MoI₃ in P6₃/mcm, No. 193 | rev-vdW-DF2 (remark: has imaginary modes; open d shells are described poorly without a U) | shortest I-Mo distance 2.788 Å | shortest Mo-Mo distance 3.237 Å